| Compound | Symmetry | Theory | E_mix (ref. Ga5AlSb4As2 and Ga5InSb4As2, both Cm) [meV/atom] |
|---|---|---|---|
| InAlGa10Sb8As4 | P1 | r²SCAN | -0.286 |